First-principles data

We ran GGA-PBE on a (110) slab of B2 CoAl (space group Pm-3m, no. 221) and found that its Cl adsorption energy (PBE) is -1.30 eV.